DFT results

formula & symmetry & system & theory & energy per 16-atom cell relative to the spin state with moments of up to 0.5 μB summing to 0.66 μB [eV] \\
\hline
NbP & I41md & free-standing 0.99 nm diameter [100] nanowire, 16 atoms per repeat, as Nb8P8, in a competing spin state with moments of up to 0.52 μB that sum to 0.49 μB & RPBE on rescaled r2SCAN geometries & 0.007 \\